DFT results

- SiC in P-6m2, (11-20) surface, 10.8 Å film: SCAN ionization potential 5.21 eV [experimental value: SiC (phase not stated): ionisation energy 6.46 eV (p-type; sum of electron affinity and band gap)]
- As2Sb2S3Te3 in C2/m, (010) surface, 8.0 Å film: PBE ionization potential 5.07 eV
- In2GaAl3P6 in P31m: PBEsol bulk modulus 79 GPa
- black As, nanosheet, 2 layers thick: LDA (VWN) (remark: doubtful: the gap is so narrow that the bands may be crossed or inverted) calculated smallest direct gap 0.194 eV [experimental value: bulk As (orthorhombic, Cmce): band gap 0.3 eV (approximate, electrical gap, conductivity vs temperature)]